Simulation summary

We ran PBEsol on a (001)-oriented surface of barium titanium oxide BaTiO3 (C2/m) (t_film = 12.1 Å) and found that its surface energy per unit area is 0.66 J/m².